A dilute Pt solute in C49 TiSi2 in Cmcm, #63 was studied in r²SCAN (remark: it replaces Si), where its heat of solution at saturation equals 0.64 eV and its change of volume equals 2.8 Å³ per solute atom. A dilute Zr solute in Nb5GaSn2 in I4/mcm, #140 was studied in r²SCAN (remark: it replaces Nb), where its heat of solution at saturation equals 0.26 eV and its change of volume equals 4.6 Å³ per solute atom. A dilute In solute in Sr2RhO4 in I4/mmm, #139 was studied in r²SCAN (remark: it replaces Rh), where its heat of solution at saturation equals 0.73 eV and its change of volume equals 10.8 Å³ per solute atom. A dilute Ba solute on V's site in rock-salt VN in Fm-3m was studied in r²SCAN, where its heat of solution at saturation equals 7.35 eV and its change of volume equals 22.2 Å³ per solute atom. Within r²SCAN, a dilute Mn solute in half-Heusler NiZnSb (remark: it replaces Zn) is found to have a heat of solution at saturation of 0.11 eV, a change of volume of 0.7 Å³ per solute atom and a solute moment of 3.9 μB. Within r²SCAN, a dilute Cu solute in SmRhSn in P-62m (remark: it replaces Rh) is found to have a heat of solution at saturation of 0.10 eV and a change of volume of 0.5 Å³ per solute atom. A dilute Se solute in Ta3AlC2 MAX phase was studied in r²SCAN (remark: it replaces Al), where its heat of solution at saturation equals 3.21 eV and its change of volume equals 0.6 Å³ per solute atom. Within r²SCAN, a dilute As solute in CuAl2-type Cr2B (remark: it replaces Cr) is found to have a heat of solution at saturation of 2.73 eV and a change of volume of 4.5 Å³ per solute atom. A dilute Mg solute in D022 TiAl3 was studied in r²SCAN (remark: it replaces Ti), where its heat of solution at saturation equals 0.55 eV and its change of volume equals 5.9 Å³ per solute atom. Dilute N_B in Ta5B6 in Cmmm, #65 was studied in r²SCAN, where its heat of solution at saturation equals 3.48 eV and its change of volume equals 2.9 Å³ per solute atom. A dilute Pt solute in ZrCu2Zn in Fm-3m was studied in r²SCAN (remark: it replaces Cu), where its heat of solution at saturation equals 0.59 eV and its change of volume equals 5.0 Å³ per solute atom. A dilute Si solute in L12 Cu3Au in Pm-3m, #221 was studied in r²SCAN (remark: it replaces Au), where its heat of solution at saturation equals 0.49 eV and its change of volume equals -4.6 Å³ per solute atom. Within r²SCAN, a dilute Ga solute in cubic SiP2 (remark: it replaces Si) is found to have a heat of solution at saturation of 0.82 eV and a change of volume of 5.8 Å³ per solute atom. A dilute Co solute in Zr3Al3C5 in P63/mmc was studied in r²SCAN (remark: it replaces Al), where its heat of solution at saturation equals 1.93 eV, its change of volume equals -1.4 Å³ per solute atom and its solute moment equals 1.9 μB. Dilute Ta_Co in Cr23C6-type Co23B6 was studied in r²SCAN, where its heat of solution at saturation equals -0.43 eV, its change of volume equals 3.6 Å³ per solute atom and its solute moment equals -0.2 μB. A dilute Sc solute in Co2Al5 in P63/mmc, #194 was studied in r²SCAN (remark: it replaces Al), where its heat of solution at saturation equals 1.17 eV and its change of volume equals 6.6 Å³ per solute atom. Dilute O_N in Co2N in Pnnm, #58 was studied in r²SCAN, where its heat of solution at saturation equals 1.37 eV and its change of volume equals 5.7 Å³ per solute atom. A dilute Ga solute in eta2-CuAl was studied in r²SCAN (remark: it replaces Al), where its heat of solution at saturation equals 0.05 eV and its change of volume equals 0.2 Å³ per solute atom. A dilute Te solute in YCuAl in P-62m, #189 was studied in r²SCAN (remark: it replaces Cu), where its heat of solution at saturation equals 1.14 eV and its change of volume equals 13.5 Å³ per solute atom. A dilute Ir solute in YNiGa2 in Cmcm, #63 was studied in r²SCAN (remark: it replaces Ni), where its heat of solution at saturation equals 0.11 eV and its change of volume equals 5.6 Å³ per solute atom. A dilute Hf solute in Y8CoIn3 in P63mc, #186 was studied in r²SCAN (remark: it replaces Y), where its heat of solution at saturation equals 0.95 eV, its change of volume equals -9.7 Å³ per solute atom and its solute moment equals 0.1 μB. Within r²SCAN, dilute B_Si in CoNi3Si4 in P21/m, #11 is found to have a heat of solution at saturation of 1.02 eV and a change of volume of -6.7 Å³ per solute atom. Within r²SCAN, a dilute Sc solute in CaNi4Sn2 in I4/mcm, #140 (remark: it replaces Ca) is found to have a heat of solution at saturation of 0.68 eV and a change of volume of -5.4 Å³ per solute atom. Dilute B_Ge in Heusler Co2FeGe was studied in r²SCAN, where its heat of solution at saturation equals 1.54 eV and its change of volume equals -8.8 Å³ per solute atom.